An In atom (bonded to 5 O; 3.06 Å from the defect) at an O vacancy (charge 0; the missing O was bonded to 1 In, 1 Ga and 1 Zn; nearest metals Zn at 1.7 Å, In at 1.7 Å, Ga at 2.8 Å, In at 3.1 Å and Ga at 3.3 Å) in amorphous InGaZnO4 of low density (5.24 g/cm³) was studied in r2SCAN meta-GGA (remark: not checked against measurements; a learned potential made the glass; with the core hole its sign may differ), where its In 1s binding energy shift without final-state effects, relative to the In average in the defect-free film equals 0.01 eV and its initial-state In 1s core-level binding energy shift relative to the same atom in the defect-free structure equals 0.06 eV.